DFT results

r²SCAN gives an O atom (bonded to 3 In and 1 Ga; 3.14 Å from the defect) at an O vacancy holding one H (charge +1; as H on metal; the missing O was bonded to 2 In and 2 Ga; nearest metals In at 1.9 Å, Ga at 2.0 Å, In at 2.1 Å, Ga at 2.9 Å and Ga at 3.6 Å) in amorphous InGaO_x (In/Ga = 2/1) (remark: such values missed their lab check; a learned potential made the glass; includes a lasting rearrangement of the glass) a ¹⁷O C_Q of 3.28 MHz and an EFG asymmetry parameter η of 0.75. optB88-vdW//rev-vdW-DF2 gives OOH on Ir(111) with 2.5 Me-amd nm⁻² preadsorbed (1.61 nm² cell, Me-amd: N,N'-dimethylacetamidinate) (remark: the same calculation in rev-vdW-DF2 missed its lab check on clean surfaces; an adsorbed state may be short-lived) a formation energy w.r.t. H2O(g) + H2(g) of 2.80 eV.